[DFT (r2SCAN)] monoclinic hafnium(IV) oxide, Re incorporated on the Hf sublattice (Re(Hf)), charge +3, atom: O with 1 Re at 1.84 Å and 2 Hf at 2.26 to 2.31 Å, 1.8 Å from the defect: ground-state Bader charge of O = -1.03 e, O Bader charge variation ΔQ with respect to the perfect lattice = 0.26 e
[r2SCAN on r2SCAN+rVV10 geometries] bare zinc-blende ZnS(110), O atom (bonded to H and C; donating an H bond to O) of intact adsorbed acetylacetone (enol), coverage 0.82 per nm²: ground-state Bader charge of O = -1.25 e, q_Bader(O) with the core hole (hole charge included) = -0.80 e, gain in QTAIM electron population of the adsorbate due to the core hole (exaggerates the charge transfer) = 0.16
[r2SCAN on r2SCAN+rVV10 geometries] hexagonal La2O3(0001) hydroxylated to 10.0 OH groups/nm², surface O atom (bonded to 2 La, and to Al of the adsorbate; 0.1 Å below the adsorbate-free surface's top heavy atom; one of 2 alike) beside the adsorbed product of the step O-H* + O-AlMeCl* → (O)2AlCl* + CH4 (earlier: AlMe2Cl monomer binds at O-H and loses Me as CH4), surface coverage 0.83 nm⁻² (remark: one of several forms of this termination; the surface is metastable, as it has a lower form; the product may have lower forms): ground-state Bader charge of O = -1.51 e
[DFT (r2SCAN)] HfN (hafnium(III) nitride) in Fm-3m, No. 225, O_N at the (111) CTB with a cation twin plane: Bader charge on O at the site closest to the fault plane = -1.51 e, nearest-neighbour distance of O at the site closest to the fault plane = 2.303 angstrom, Bader charge of O far from the fault = -1.53 e, shortest bond length of O in the bulk-like region away from the fault = 2.358 angstrom, relaxation volume Ω_rel in the bulk-like region distant from the fault = 0.7 Å3
[DFT (r2SCAN)] monoclinic zirconium(IV) oxide in P2_1/c, No. 14, Hf–Al complex (Hf(Zr)–Al(Zr)), charge -1, atom: O with 1 Al at 1.86 Å, 1 Zr at 2.03 Å and 1 Hf at 2.14 Å, 1.9 Å from the defect: ground-state Bader charge of O = -1.39 e, O Bader charge variation ΔQ with respect to the perfect lattice = -0.09 e
[r2SCAN on r2SCAN+rVV10 geometries] pristine (110) facet of rutile-type TiO2, surface O atom (bonded to 2 Ti, and to Mo of the adsorbate; 0.1 Å above the adsorbate-free surface's top heavy atom) beside reacted MoO2Cl2 (split into ClMoO2 (on O and Ti) and Cl (on Ti)), surface coverage 0.87 nm⁻² (remark: other products may be lower): ground-state Bader charge of O = -1.10 e, q_Bader(O) with the core hole (hole charge included) = -0.72 e
[DFT (r2SCAN)] m-phase ZrO2(010) film between TiN(001) contacts with 5.5 added oxygen atoms per square nanometer, O atom (bonded to 1 Mg at 2.06 Å and 3 Zr at 2.10 to 2.30 Å; bonded to the added Mg; 4.4 Å into the monoclinic ZrO2(010) from the electrode's outer plane) at Mg on Zr's site (3.2 Å into the monoclinic ZrO2(010) from the electrode's outer plane) in a stack (remark: one small model of the interface; includes a wider rearrangement of the stack): ground-state Bader charge of O = -1.40 e, number of electrons gained by the core-ionized atom in bands within ~1 eV of E_F = 0.00
[DFT (r2SCAN)] monoclinic gallium sesquioxide, Ge–Be complex (Ge(Ga)–Be(Ga)), 0 charge state, on the gallium site with 4 oxygen neighbors between 1.84 and 1.87 Å: net atomic charge from Bader analysis for one O atom 0.9 Å from the center of the defect = -1.36 e, net atomic charge from Bader analysis for one O atom 2.2 Å from the center of the defect = -1.42 e, net atomic charge from Bader analysis for one O atom 2.3 Å from the center of the defect = -1.40 e, ⟨q_Bader⟩ over 2 O atoms at 2.4 Å from the defect centre = -1.30 e, net atomic charge from Bader analysis for one Ga atom 2.9 Å from the center of the defect = 1.99 e, net atomic charge from Bader analysis for one O atom 3.0 Å from the center of the defect = -1.40 e